Simulation summary

Calculations on the point defect Bi$_{\mathrm{Ti}}$ (site 2 of 2) in titanium trialuminide [I4/mmm] (25% Bi-doped) with r²SCAN yield a DOS within ~0.4 eV of E$_F$ of 0.343 states/eV per atom.

With HSE06, we obtain for a neutral Ag vacancy (site 3 of 3) in Pt7Ag5 [C2/m] (36-atom cell) a DOS within ~0.4 eV of E$_F$ of 0.474 states/eV per atom.

Calculations on the point defect Zr$_{\mathrm{Ta}}$ in TaVAl$_6$ intermetallic [P4/mmm] (1-in-4 replacement) with WC yield a DOS within ~0.4 eV of E$_F$ of 0.277 states/eV per atom.

With TM, we obtain for I substituting for Se (site 5 of 5) in ZrPt3Se5Te3 [P3m1] (1 in 15) a DOS within ~0.4 eV of E$_F$ of 0.370 states/eV per atom.

With TASK, we obtain for a neutral Co vacancy (next to 5 Ge and 8 Ni) in Co2Ni6SiGe3 [Pm] (24-atom cell) a DOS within ~0.4 eV of E$_F$ of 0.505 states/eV per atom.

Calculations on PtPdCu$_6$ intermetallic [P4/mmm] with HSE06 yield a DOS within ~0.4 eV of E$_F$ of 0.244 states/eV per atom.

With HSEsol, we obtain for the point defect Ni$_{\mathrm{Pt}}$ in MgPt$_2$Ga intermetallic [P4/mmm] (1-in-16 replacement) a DOS within ~0.4 eV of E$_F$ of 0.194 states/eV per atom.

With N12, we obtain for the point defect Pb$_{\mathrm{Ag}}$ (4-fold site) in barium palladium silver antimonide (Ba$_2$PdAg$_3$Sb$_4$) [P$\bar{4}$m2] (1-in-12 replacement) a DOS within ~0.4 eV of E$_F$ of 0.436 states/eV per atom.

With LDA, we obtain for Sn3Bi6SbAs2 [C2/m] a DOS within ~0.4 eV of E$_F$ of 0.546 states/eV per atom.

Calculations on the point defect Mo$_{\mathrm{Hf}}$ (13-fold site) in hafnium telluride (Hf$_3$Te$_2$) [I4/mmm] (1-in-15 replacement) with rVV10 yield a DOS within ~0.4 eV of E$_F$ of 0.586 states/eV per atom.

With PBEsol, we obtain for the point defect Ga$_{\mathrm{Al}}$ (site 2 of 3) in Pt$_2$NiAl$_3$ intermetallic [R3m] (8.33% Ga-doped) a DOS within ~0.4 eV of E$_F$ of 0.506 states/eV per atom.

With r²SCAN, we obtain for MgScPt intermetallic [Pnma] a DOS within ~0.4 eV of E$_F$ of 0.576 states/eV per atom.

Calculations on the point defect Te$_{\mathrm{S}}$ in ZrPS [C2/m] (1-in-10 replacement) with LAK yield a DOS within ~0.4 eV of E$_F$ of 0.167 states/eV per atom.

With rSCAN, we obtain for LaPd$_4$Al$_2$ intermetallic [I4/mmm] a DOS within ~0.4 eV of E$_F$ of 0.412 states/eV per atom.

With HSE06, we obtain for the point defect As$_{\mathrm{Si}}$ in AlB2-type yttrium disilicide (12.5% As-doped) a DOS within ~0.4 eV of E$_F$ of 0.399 states/eV per atom.

With WC, we obtain for the point defect Ni$_{\mathrm{Pt}}$ in La$_2$PtAuZn$_4$ intermetallic [Amm2] (1-in-4 replacement) a DOS within ~0.4 eV of E$_F$ of 0.565 states/eV per atom.

Calculations on the point defect C$_{\mathrm{N}}$[0] in Sc$_4$CN [P2/m] (calculated in a cell of 24 atoms) with HSE06 yield a DOS within ~0.4 eV of E$_F$ of 0.524 states/eV per atom.

Calculations on TaMo2BC [Pmc21] with PBEsol yield a DOS within ~0.4 eV of E$_F$ of 0.508 states/eV per atom and a highest phonon frequency at q = 0 for the cell used in the calculation of 599.2 cm^-1.

With PBEsol, we obtain for the point defect Ta$_{\mathrm{Nb}}$ in ZrNbMn$_2$ intermetallic [Fm$\bar{3}$m] (1-in-8 replacement) a DOS within ~0.4 eV of E$_F$ of 0.862 states/eV per atom, a spin polarisation in the vicinity of the Fermi level of -17.07 % and a maximum site-projected spin moment of 0.306 Bohr magnetons.

With vdW-DF2, we obtain for FeCoAl$_2$ intermetallic [Pmma] a DOS within ~0.4 eV of E$_F$ of 0.773 states/eV per atom, a spin polarisation in the vicinity of the Fermi level of -28.19 % and a maximum site-projected spin moment of 0.399 Bohr magnetons.

Calculations on the point defect Ga$_{\mathrm{In}}$ in D019 Ti$_3$In [P6$_3$/mmc] (1-in-6 replacement) with HSE06 yield a DOS within ~0.4 eV of E$_F$ of 0.651 states/eV per atom.

With r²SCAN-L, we obtain for Cu11Sb3 [Pm] a DOS within ~0.4 eV of E$_F$ of 0.240 states/eV per atom.

Calculations on the point defect V$_{\mathrm{N}}$[0] (site 1 of 6) in Hf$_3$Zr$_4$CN$_6$ [P1] (calculated in a cell of 28 atoms) with PBEsol yield a DOS within ~0.4 eV of E$_F$ of 0.306 states/eV per atom.

Calculations on the point defect Cl$_{\mathrm{N}}$ in marcasite-type ruthenium dinitride (1-in-16 replacement) with rMGGAC yield a DOS within ~0.4 eV of E$_F$ of 0.356 states/eV per atom.